Computed values

amorphous SiO2 with 4.1 Si-CH3 per nm², band of the symmetric Si-C stretch of CH3 bonded to Si (one mode per cell), 1.5 nm² cell; rev-vdW-DF2 (remark: not checked against measurements; one small patch, and a learned potential made the glass; less sure, as it couples to atoms that were held); IR intensity per cell from the dynamic dipole normal to the surface: 2.5 km/mol
Ru(0001) (clean), band of the antisymmetric Pt-C stretch of CH3 bonded to Pt (2 modes per cell) at the reacting site after the step Pt(MeCp)Me3 → C9H15Pt* + H* (Pt(MeCp)Me3 dissociates at a C-H bond of the ring's methyl), 1.0 nm² supercell; GGA-PBEsol (remark: not checked against measurements; the product may have lower forms); IR intensity per cell from the dynamic dipole normal to the surface: 15 km/mol
H-terminated Si(100)-(2×1) (one H per dimer atom), band of the Mo-O stretch of O bonded to Mo (one mode per cell) at the reacting site after the step Si-H* + MoOCl4 → Si-MoOCl3* + HCl, 1.2 nm² supercell; GGA-PBEsol (remark: not checked against measurements; the product may have lower forms); IR intensity per cell from the dynamic dipole normal to the surface: 0.0 km/mol